Simulation summary

formula; symmetry; method; bulk modulus [GPa]
orthorhombic Sc₄Sb₃Te; Cmmm, no. 65; r2SCAN+rVV10; 72
tetragonal TiSnO₄; P4̄2₁m, no. 113; r2SCAN+rVV10; 225
tetragonal TiZn₂Ga; P4/mmm, no. 123; DFT-r2SCAN; 118
tetragonal Rb₄ZrTe₄; P4₂/nmc, no. 137; r2SCAN+rVV10; 15